{"formula": "Ga₃PAs₂", "sg": "P3m1", "xc": "PBEsol", "volume [Å³ per atom]": 21.8}
{"formula": "Ta₂NiSi₂", "sg": "Immm", "xc": "r2SCAN+rVV10", "computed band gap [eV]": 0.00}
{"formula": "CdMg2ZnSeTe3", "sg": "Amm2", "xc": "PET-MAD-S 1.6 (machine-learned potential)", "lowest optical phonon at the zone centre (negative if imaginary) [cm⁻¹]": 33.67}
{"formula": "WRu4Al3", "sg": "I4/mmm", "case": "-2.25% uniaxial strain along [100], other dimensions held", "xc": "rev-vdW-DF2", "density of states within about 0.2 eV of the Fermi level [states/eV per atom]": 0.316}
{"formula": "Cd₂GeSn₃Se₆", "sg": "C2/m", "xc": "HISS", "volume [Å³ per atom]": 24.8}
{"formula": "Li3Cl2At", "sg": "Imm2", "case": "+2.4% biaxial strain in the (001) plane", "xc": "AM05", "volume [Å³ per atom]": 25.5}
{"formula": "PbGe", "sg": "P3m1", "xc": "LDA", "density of states within about 0.2 eV of the Fermi level [states/eV per atom]": 0.422}
{"formula": "Sn₂Cd₃SeTe₄", "sg": "R3̄m", "xc": "r2SCAN+rVV10", "volume [Å³ per atom]": 28.1}
{"formula": "BiP₃O₄F₄", "sg": "P1", "xc": "HSE06+D3(BJ)", "volume [Å³ per atom]": 15.5}
{"formula": "K₂AgPO₄", "sg": "I4̄2m", "xc": "HSE06", "computed band gap [eV]": 3.26}
{"formula": "ScGaO3", "sg": "R-3c", "xc": "r²SCAN", "formation energy [eV per atom]": -2.80}
{"formula": "InGaAs₂", "sg": "Pmn2₁", "xc": "PBEsol", "volume [Å³ per atom]": 25.3}
{"formula": "In₃AlSbAs₃", "sg": "Pm", "xc": "HSE06", "volume [Å³ per atom]": 28.5}
{"formula": "Ru₅Ga", "sg": "Cmmm", "case": "constrained to the Fe₅Ga lattice", "xc": "optB88-vdW", "density of states within about 0.2 eV of the Fermi level [states/eV per atom]": 0.905}
{"formula": "AlBNAs", "sg": "R3m", "xc": "r²SCAN", "formation energy [eV per atom]": -0.70}
{"formula": "Hf₃TiIn", "sg": "Imm2", "case": "ε_[100] = +3%, uniaxial", "xc": "r²SCAN", "longest distance from In to its first shell of neighbours [Å]": 3.355, "mean transverse strain [%]": -1.241}
{"formula": "Sr₂ZrTiO₆", "sg": "Pm", "xc": "r²SCAN", "density [g/cm³]": 3.893, "mean distance to the nearest neighbour [Å]": 2.006, "lattice constant a [Å]": 5.905, "lattice constant b [Å]": 3.880, "lattice constant c [Å]": 8.188, "β of the conventional cell [°]": 111.1}
{"formula": "TaNb₅Co₂", "sg": "I4/mmm", "xc": "HSE06", "lowest optical phonon at the zone centre (negative if imaginary) [cm⁻¹]": -44.46}
{"formula": "Mg₂ZnO₃", "sg": "P4/nmm", "xc": "ωB97X", "computed band gap [eV]": 9.16}
{"formula": "TaCuGe", "sg": "P63/mmc", "xc": "SOGGA", "formation energy [eV per atom]": -0.10}
{"formula": "GeSi3O8", "sg": "P2/m", "xc": "TM", "volume [Å³ per atom]": 8.2}
{"formula": "Zn2CdHgS3Se", "sg": "Pm", "xc": "HSE06", "computed band gap [eV]": 1.53}
{"formula": "Ga2AlN2P", "sg": "P3m1", "xc": "WC", "density of states within about 0.4 eV of the Fermi level [states/eV per atom]": 0.063}
{"formula": "Rb2NaInI3Cl", "sg": "Pm", "xc": "PET-MAD-S 1.6 (machine-learned potential)", "remark": "doubtful: the cell and its end members may not have kept one structure", "energy of mixing from Rb2NaInI4 and Rb2NaInCl4 in the P2/m structure [meV/atom]": 19.47}